| Formula | Case | Functional | Remark | Result |
|---|---|---|---|---|
| beta-Si3N4 | Zn_{Si}, charge -1, spin 1/2, about Cs symmetry, nucleus: N with 3 Si at 1.73 to 1.77 Å, 2.85 Å from the atom with the most spin, mean of 2 alike | r²SCAN on HSE06 geometries | in a test radical the isotropic part was over 25% off the all-electron value | isotropic ¹⁴N hfcc 6.43 MHz; dipolar hyperfine coupling T of ¹⁴N (A∥ = A_iso + 2T) 4.54 MHz |
| gallium nitride GaN | N_{i}–Al_{Ga} complex, charge +2, spin 1/2, about C1 symmetry, nucleus: N with 4 Ga at 1.88 to 1.95 Å, 3.84 Å from the atom with the most spin | HSE06 | - | isotropic ¹⁴N hfcc 5.68 MHz; dipolar hyperfine coupling T of ¹⁴N (A∥ = A_iso + 2T) 1.64 MHz; ¹⁴N quadrupole coupling constant e²qQ/h 0.65 MHz; nuclear quadrupole coupling asymmetry η 0.32; site spin magnetisation (Voronoi-cell integration) 0.029 electrons; s-orbital spin population in the atom's PAW sphere 0.002 electrons |
| alpha-quartz SiO2 | N_{O}, charge +1, spin 1, about C1 symmetry, nucleus: N with 2 Si at 1.80 to 1.81 Å, part of the defect and with the most spin | HSE06 | HSE06, which gave the structure, may spread the hole too far | isotropic ¹⁴N hfcc 27.0 MHz; dipolar hyperfine coupling T of ¹⁴N (A∥ = A_iso + 2T) -21.9 MHz; ¹⁴N quadrupole coupling constant e²qQ/h -4.53 MHz; nuclear quadrupole coupling asymmetry η 0.03; site spin magnetisation (Voronoi-cell integration) 1.762 electrons; s-orbital spin population in the atom's PAW sphere 0.042 electrons |
| 4H-SiC | N_{i}–F_{C} complex, 4H polytype, charge +1, spin 1/2, on the hexagonal site of C, about Cs symmetry, nucleus: N with 3 Si at 1.78 to 1.86 Å and 1 F at 1.96 Å, part of the defect and with the most spin | DD-PBE0 on HSE06 geometries | a lower, rearranged state exists | isotropic ¹⁴N hfcc 30.2 MHz; dipolar hyperfine coupling T of ¹⁴N (A∥ = A_iso + 2T) 35.8 MHz; ¹⁴N quadrupole coupling constant e²qQ/h 2.31 MHz; site spin magnetisation (Voronoi-cell integration) 0.663 electrons |